Computed values

N dangling bond (backed by two Si) with added OH near the interface of nitrided SiO2 on Si(001), depth in a-SiO2 = 2.0 Å, relative to interface 2 by hybrid DFT (HSE06) (remark: one site in one model; shallow levels aren't counted; a lower structure may be missing) → stable charge across the gap of Si 0.00 e
interstitial O near the interfaces of the HfO2/SiO2 stack on Si(001), 1.9 Å into the amorphous HfO2 from interface 2, the first interface of SiO2 with HfO2, bonded to 2 Hf + 1 O at charge 0, bonded to 3 Hf at charge -2 by hybrid DFT (HSE06) (remark: one site in one model; shallow levels aren't counted) → stable charge across the gap of Si -2 e